* BaSi4O9 in P-6c2, Bi substituting for Si (6-fold site), 1 in 8: TASK onset of strong absorption (10 per μm) 6.603 eV, reflectance at 589 nm 7.027 %, refractive index at 589 nm 1.714, extinction coefficient at 589 nm 0.094, refractive index at 193 nm 1.767, extinction coefficient at 193 nm 0.111
* tetragonal perovskite SnTiO₃: PBEsol onset of strong absorption (10 per μm) 2.383 eV, reflectance at 589 nm 28.54 %, refractive index at 589 nm 3.293, extinction coefficient at 589 nm 0.055, refractive index at 193 nm 2.544, extinction coefficient at 193 nm 2.164
* trigonal ScInW₂O₈ in P3̄m1, trigonal: N12 onset of strong absorption (10 per μm) 4.315 eV, reflectance at 589 nm 12.32 %, refractive index at 589 nm 2.081, extinction coefficient at 589 nm 0.000, refractive index at 193 nm 1.741, extinction coefficient at 193 nm 1.449
* monoclinic KAlSeS in C2, monoclinic: AM05 onset of strong absorption (10 per μm) 4.161 eV, reflectance at 589 nm 13.51 %, refractive index at 589 nm 2.163, extinction coefficient at 589 nm 0.000, refractive index at 193 nm 2.388, extinction coefficient at 193 nm 1.643
* ZrMo2O8 in C2/c: SCAN onset of strong absorption (10 per μm) 3.667 eV, reflectance at 589 nm 17.49 %, refractive index at 589 nm 2.438, extinction coefficient at 589 nm 0.000, refractive index at 193 nm 2.033, extinction coefficient at 193 nm 1.237
* monoclinic Se₈TeO₃ in C2, monoclinic: M06-2X (remark: doubtful) onset of strong absorption (10 per μm) 4.376 eV
* β-MoSi₂ in P6₂22, hexagonal: rSCAN onset of strong absorption (10 per μm) 1.306 eV, reflectance at 589 nm 54.73 %, refractive index at 589 nm 5.337, extinction coefficient at 589 nm 2.645, refractive index at 193 nm 2.528, extinction coefficient at 193 nm 3.681; vs experimental value: MoSi2 (C11b, I4/mmm): refractive index = 4.755 (single crystal, at 590.4 nm, along c, ellipsometry)
* orthorhombic ScIn₃Cr₂O₁₂ in Amm2, orthorhombic: r2SCAN onset of strong absorption (10 per μm) 2.739 eV, reflectance at 589 nm 20.80 %, refractive index at 589 nm 2.677, extinction coefficient at 589 nm 0.000, refractive index at 193 nm 1.874, extinction coefficient at 193 nm 0.935
* LaLuW3O12 in Cc: HSE06 onset of strong absorption (10 per μm) 5.472 eV, reflectance at 589 nm 12.03 %, refractive index at 589 nm 2.062, extinction coefficient at 589 nm 0.000, refractive index at 193 nm 2.743, extinction coefficient at 193 nm 0.940
* PbTa2V2O11 in R-3m: DD-RSH-CAM onset of strong absorption (10 per μm) 5.777 eV, reflectance at 589 nm 11.49 %, refractive index at 589 nm 2.026, extinction coefficient at 589 nm 0.000, refractive index at 193 nm 2.862, extinction coefficient at 193 nm 0.862
* rhombohedral BaAl₂B₂O₇ in R32, rhombohedral: HSE06 onset of strong absorption (10 per μm) 8.030 eV, reflectance at 589 nm 4.417 %, refractive index at 589 nm 1.532, extinction coefficient at 589 nm 0.000, refractive index at 193 nm 1.691, extinction coefficient at 193 nm 0.003
* triclinic In₄Hf₃O₁₂ in P1, triclinic: MVS onset of strong absorption (10 per μm) 5.023 eV, reflectance at 589 nm 11.54 %, refractive index at 589 nm 2.029, extinction coefficient at 589 nm 0.000, refractive index at 193 nm 2.471, extinction coefficient at 193 nm 0.641
* Ge2Mg2S3Te in Cm: HSE06 onset of strong absorption (10 per μm) 2.379 eV, reflectance at 589 nm 34.88 %, refractive index at 589 nm 3.882, extinction coefficient at 589 nm 0.102, refractive index at 193 nm 1.852, extinction coefficient at 193 nm 2.005
* monoclinic Cs₂Sr₄BiSbO₁₀ in C2/m, monoclinic: r2SCAN onset of strong absorption (10 per μm) 3.116 eV, reflectance at 589 nm 12.05 %, refractive index at 589 nm 2.063, extinction coefficient at 589 nm 0.000, refractive index at 193 nm 1.870, extinction coefficient at 193 nm 0.690
* orthorhombic BiInO₃ in Pna2₁, orthorhombic: PBEsol onset of strong absorption (10 per μm) 3.031 eV, reflectance at 589 nm 21.95 %, refractive index at 589 nm 2.763, extinction coefficient at 589 nm 0.000, refractive index at 193 nm 1.918, extinction coefficient at 193 nm 1.591
* wurtzite-stannite Ag₂HgGeS₄: PBEsol onset of strong absorption (10 per μm) 1.864 eV, reflectance at 589 nm 28.37 %, refractive index at 589 nm 3.157, extinction coefficient at 589 nm 0.591, refractive index at 193 nm 2.129, extinction coefficient at 193 nm 1.730
* B2CSe in I-42d: DD-r2SCANH onset of strong absorption (10 per μm) 4.747 eV, reflectance at 589 nm 23.41 %, refractive index at 589 nm 2.874, extinction coefficient at 589 nm 0.001, refractive index at 193 nm 4.631, extinction coefficient at 193 nm 2.009
* tetragonal MgSO₄ in I4̄, tetragonal, tellurium-on-sulfur substitution, on 1 of 4 sublattice sites: r2SCAN onset of strong absorption (10 per μm) 5.309 eV, reflectance at 589 nm 3.691 %, refractive index at 589 nm 1.476, extinction coefficient at 589 nm 0.000, refractive index at 193 nm 1.495, extinction coefficient at 193 nm 0.034
* MgO in Fm-3m: vdW-DF2 onset of strong absorption (10 per μm) 5.304 eV, reflectance at 589 nm 7.658 %, refractive index at 589 nm 1.765, extinction coefficient at 589 nm 0.000, refractive index at 193 nm 1.988, extinction coefficient at 193 nm 0.278; vs experimental value: refractive index = 1.7 (infrared material)
* tetragonal RbTl₂TaSe₄ in I4̄2m, tetragonal: HLE16 onset of strong absorption (10 per μm) 2.678 eV, reflectance at 589 nm 20.78 %, refractive index at 589 nm 2.675, extinction coefficient at 589 nm 0.000, refractive index at 193 nm 1.637, extinction coefficient at 193 nm 1.999
* cubic RhPS in P2₁3, cubic: mBJ onset of strong absorption (10 per μm) 2.304 eV, reflectance at 589 nm 43.30 %, refractive index at 589 nm 4.849, extinction coefficient at 589 nm 0.024, refractive index at 193 nm 2.015, extinction coefficient at 193 nm 2.280
* Ag2CdSnS3Se in Cm: M06-2X onset of strong absorption (10 per μm) 3.981 eV, reflectance at 589 nm 14.52 %, refractive index at 589 nm 2.232, extinction coefficient at 589 nm 0.000, refractive index at 193 nm 2.602, extinction coefficient at 193 nm 0.509
* orthorhombic Ca₄BiTe₂Br in Cccm, orthorhombic: TM onset of strong absorption (10 per μm) 2.007 eV, reflectance at 589 nm 30.14 %, refractive index at 589 nm 3.316, extinction coefficient at 589 nm 0.599, refractive index at 193 nm 1.393, extinction coefficient at 193 nm 1.795
* monoclinic Li₁₀CuAgO₈ in C2/m, monoclinic: HSE06 onset of strong absorption (10 per μm) 3.293 eV, reflectance at 589 nm 11.52 %, refractive index at 589 nm 2.027, extinction coefficient at 589 nm 0.000, refractive index at 193 nm 1.309, extinction coefficient at 193 nm 0.572
* monoclinic Ag₂Cu₄AsPS₈ in Pm, monoclinic: HSEsol onset of strong absorption (10 per μm) 2.379 eV, reflectance at 589 nm 28.12 %, refractive index at 589 nm 3.238, extinction coefficient at 589 nm 0.245, refractive index at 193 nm 2.336, extinction coefficient at 193 nm 1.240
* triclinic ordered ZnAs₁.₂₅P₀.₇₅ in P1, triclinic: evGW0@r2SCAN onset of strong absorption (10 per μm) 2.815 eV, reflectance at 589 nm 28.75 %, refractive index at 589 nm 3.312, extinction coefficient at 589 nm 0.000, refractive index at 193 nm 2.385, extinction coefficient at 193 nm 2.622
* Zn4Sb3PI4 in Cm: r2SCAN+D3(BJ) onset of strong absorption (10 per μm) 2.356 eV, reflectance at 589 nm 27.76 %, refractive index at 589 nm 3.211, extinction coefficient at 589 nm 0.215, refractive index at 193 nm 1.315, extinction coefficient at 193 nm 1.755
* orthorhombic ScInCrO₆ in Fmm2, orthorhombic: GW (G0W0@r2SCAN) onset of strong absorption (10 per μm) 4.335 eV, reflectance at 589 nm 14.69 %, refractive index at 589 nm 2.243, extinction coefficient at 589 nm 0.000, refractive index at 193 nm 2.154, extinction coefficient at 193 nm 1.284
* β-BeO, germanium-on-beryllium substitution, on 1 of 16 sublattice sites: SOGGA11 onset of strong absorption (10 per μm) 3.615 eV, reflectance at 589 nm 9.464 %, refractive index at 589 nm 1.889, extinction coefficient at 589 nm 0.000, refractive index at 193 nm 2.019, extinction coefficient at 193 nm 0.032
* tetragonal Cd₂TiO₄ in P4₃22, tetragonal: PBEsol onset of strong absorption (10 per μm) 2.797 eV, reflectance at 589 nm 21.30 %, refractive index at 589 nm 2.714, extinction coefficient at 589 nm 0.017, refractive index at 193 nm 1.995, extinction coefficient at 193 nm 1.136
* monoclinic MgP₄ in P2₁/c, monoclinic: PBEsol onset of strong absorption (10 per μm) 2.084 eV, reflectance at 589 nm 36.66 %, refractive index at 589 nm 4.006, extinction coefficient at 589 nm 0.485, refractive index at 193 nm 1.681, extinction coefficient at 193 nm 2.835
* Cd8SeTe7 in Pmm2: mBJ onset of strong absorption (10 per μm) 2.878 eV, reflectance at 589 nm 23.08 %, extinction coefficient at 589 nm 0.224